Computed values

At the PBE0-D3(BJ)/SMD//B3LYP-D4 level, the cleavage of the Ga–N bond by HBr in water for the Ga(OH)₂(H₂O)-NH₂ cluster model of GaN (3 further explicit waters, etchant at 1 mol/L, its parts already together, a path on which the metal first binds the new group) (remark: this method missed its lab check; the metal has fewer neighbors than in many solids, so may react far more easily than its film; the metal may hold too few waters; ωB97M-V's barriers on metals are below measured ones) shows a maximum Gibbs energy rise from the reactants or any minimum to a later transition state at 25 °C of 42.5 kJ/mol and a log10 of the Eyring rate constant per bond (s⁻¹) at 25 °C and 1 M preassociated etchant of 5.4.

According to LC-ωPBE-D3(BJ)/SMD//B3LYP-D4, the aqueous cleavage of the Si-Si bond of SiH2-SiH2 in the ring SiH2(SiH2)3 (a cluster model of amorphous silicon) by F⁻ (3 further explicit waters, etchant at 1 mol/L, an alternative to the lowest path found, associative path) (remark: this method missed its lab check) has a maximum Gibbs energy rise from the reactants or any minimum to a later transition state at 25 °C of 67.9 kJ/mol.

At the r2SCAN-D4/SMD//B3LYP-D4 level, the aqueous cleavage of the Si-O bond of Si(OH)F2-OSiH3 (a cluster model of SiO2) by OH⁻ with N(CH3)4⁺ (3 further explicit waters, etchant at 1 mol/L, its parts already together, associative path) (remark: this method missed its lab check) shows a maximum Gibbs energy rise from the reactants or any minimum to a later transition state at 25 °C of 49.5 kJ/mol and a log10 of the Eyring rate constant per bond (s⁻¹) at 25 °C and 1 M preassociated etchant of 4.1.

At the ωB97M-V/SMD//B3LYP-D4 level, the aqueous cleavage of the Si-F bond of Si(SiH3)3-F (a cluster model of silicon after a halogen's etch) by water (helped by NH4⁺) (3 further explicit waters, etchant at 1 mol/L, an alternative to the lowest path found, associative path) (remark: this method missed its lab check) shows a maximum Gibbs energy rise from the reactants or any minimum to a later transition state at 25 °C of 82.8 kJ/mol.

According to PBE0-D3(BJ)/SMD//B3LYP-D4, neutral aqueous hydrolysis of Sc(OH)₂(H₂O)–OSc(OH)₂(H₂O) (a cluster mimicking Sc₂O₃) at the Sc–O bond (3 further explicit waters, in pure water, hydrolysis) (remark: this method missed its lab check; the metal has fewer neighbors than in many solids, so may react far more easily than its film; the metal may hold too few waters; ωB97M-V's barriers on metals are below measured ones; forms with a further bridge, which can be much lower, were left out) has a maximum Gibbs energy rise from the reactants or any minimum to a later transition state at 25 °C of 35.0 kJ/mol and a per-bond log10 TST rate (rate in s⁻¹) in water alone at T = 25 °C of 6.7.

At the LC-ωPBE-D3(BJ)/SMD//B3LYP-D4 level, Si–C bond cleavage by aqueous HF₂⁻ in the low-k organosilicate cluster model Si(OH)₃-CH₃ (3 further explicit waters, etchant at 1 mol/L, associative path) (remark: this method missed its lab check; B3LYP-D4 and ωB97M-V disagree, so the saddle may be misplaced) shows a maximum Gibbs energy rise from the reactants or any minimum to a later transition state at 25 °C of 158.5 kJ/mol and a decadic logarithm of the Eyring–Polanyi rate per bond in s⁻¹ at 25 °C with etchant at 1 mol dm⁻³ of -15.0.

According to ωB97M-V/C-PCM//B3LYP-D4, the aqueous oxidation of the Ge-Ge bond of GeF3-GeH3 (a cluster model of germanium) by HO2⁻ (3 further explicit waters, etchant at 1 mol/L, multistep oxidation) (remark: this method missed its lab check; probably too high, as this functional overestimates saddles with a long O-O bond; ωB97M-V's barriers for Ge and SiGe are far above those from measured etch rates) has a maximum Gibbs energy rise from the reactants or any minimum to a later transition state at 25 °C of 87.1 kJ/mol and a decadic logarithm of the Eyring–Polanyi rate per bond in s⁻¹ at 25 °C with etchant at 1 mol dm⁻³ of -2.5.

According to LC-ωPBE-D3(BJ)/SMD//B3LYP-D4, the aqueous cleavage of the Si-H bond of Si(OSiH3)3-H (a cluster model of silicon's native oxide) by HF with acetic acid (3 further explicit waters, etchant at 1 mol/L, its parts already together, associative path) (remark: this method missed its lab check) has a maximum Gibbs energy rise from the reactants or any minimum to a later transition state at 25 °C of 82.7 kJ/mol and a log10 of the Eyring rate constant per bond (s⁻¹) at 25 °C and 1 M preassociated etchant of -1.7.

At the r2SCAN-D4/SMD//B3LYP-D4 level, the aqueous cleavage of the Si-O bond of Si(OH)3-OH by HF2⁻ with NH4⁺ (3 further explicit waters, etchant at 1 mol/L, its parts already together, associative path) (remark: this method missed its lab check) shows a maximum Gibbs energy rise from the reactants or any minimum to a later transition state at 25 °C of 40.8 kJ/mol and a log10 of the Eyring rate constant per bond (s⁻¹) at 25 °C and 1 M preassociated etchant of 5.7.

At the r2SCAN-D4/SMD//B3LYP-D4 level, aqueous Si-N acid hydrolysis of SiF₃-N(SiH₃)₂ (SiN cluster model) with H₃O⁺ (3 further explicit waters, etchant at 1 mol/L, associative path) (remark: this method missed its lab check; ωB97M-V's Si-N barriers are far below those from measured etch rates) shows a maximum Gibbs energy rise from the reactants or any minimum to a later transition state at 25 °C of 58.8 kJ/mol and a decadic logarithm of the Eyring–Polanyi rate per bond in s⁻¹ at 25 °C with etchant at 1 mol dm⁻³ of 2.5.

According to ωB97M-V/SMD//B3LYP-D4, the wet-etch reaction in which aqueous OH⁻ cleaves the Si-O bond of Si(OH)₃-OPO(OH)₂ (a molecular model of phosphosilicate glass) (3 further explicit waters, etchant at 1 mol/L, associative path) (remark: this method missed its lab check) has a maximum Gibbs energy rise from the reactants or any minimum to a later transition state at 25 °C of 49.6 kJ/mol and a decadic logarithm of the Eyring–Polanyi rate per bond in s⁻¹ at 25 °C with etchant at 1 mol dm⁻³ of 4.1.

At the LC-ωPBE-D3(BJ)/SMD//B3LYP-D4 level, the cleavage of the Si–C bond in Si(OH)₃-CH₂SiH₃ (model cluster for SiC or SiCO) by aqueous F⁻ (3 further explicit waters, etchant at 1 mol/L, associative path) (remark: this method missed its lab check) shows a maximum Gibbs energy rise from the reactants or any minimum to a later transition state at 25 °C of 155.9 kJ/mol and a decadic logarithm of the Eyring–Polanyi rate per bond in s⁻¹ at 25 °C with etchant at 1 mol dm⁻³ of -14.5.

At the ωB97M-V/SMD//B3LYP-D4 level, the aqueous cleavage of the Si-Si bond of SiF-Si under the dimer of a nine-atom cage cut from Si(100) and capped with H (a cluster model of silicon) by HF (3 further explicit waters, etchant at 1 mol/L, associative path) (remark: this method missed its lab check) shows a maximum Gibbs energy rise from the reactants or any minimum to a later transition state at 25 °C of 81.8 kJ/mol, a decadic logarithm of the Eyring–Polanyi rate per bond in s⁻¹ at 25 °C with etchant at 1 mol dm⁻³ of -1.5 and a log10 k_Eyring (second order, per bond, k in L mol⁻¹ s⁻¹, dilute limit, 25 °C) of -1.5.

According to ωB97M-V/SMD//B3LYP-D4, fluorinated SiO₂ Si-F scission by H2O with NH₃ as the assisting species (Si(OSiH₃)₃-F cluster, aq.) (3 further explicit waters, etchant at 1 mol/L, an alternative to the lowest path found, associative path) (remark: this method missed its lab check) has a maximum Gibbs energy rise from the reactants or any minimum to a later transition state at 25 °C of 53.3 kJ/mol.

At the ωB97M-V/C-PCM//B3LYP-D4 level, the aqueous cleavage of the Ge-Si bond of GeH(SiH3)(OH)-SiH3 (a cluster model of SiGe) by HF2⁻ (3 further explicit waters, etchant at 1 mol/L, direct path with no adduct) (remark: this method missed its lab check; ωB97M-V's barriers for Ge and SiGe are far above those from measured etch rates) shows a maximum Gibbs energy rise from the reactants or any minimum to a later transition state at 25 °C of 142.5 kJ/mol and a decadic logarithm of the Eyring–Polanyi rate per bond in s⁻¹ at 25 °C with etchant at 1 mol dm⁻³ of -12.2.

At the r2SCAN-D4/SMD//B3LYP-D4 level, the aqueous cleavage of the Ga-As bond of GaCl2(H2O)-AsH2 (a cluster model of GaAs) by HF (3 further explicit waters, etchant at 1 mol/L, a path on which the metal first binds the new group) (remark: this method missed its lab check; the metal has fewer neighbors than in many solids, so may react far more easily than its film; the metal may hold too few waters; ωB97M-V's barriers on metals are below measured ones) shows a maximum Gibbs energy rise from the reactants or any minimum to a later transition state at 25 °C of 39.0 kJ/mol and a decadic logarithm of the Eyring–Polanyi rate per bond in s⁻¹ at 25 °C with etchant at 1 mol dm⁻³ of 6.0.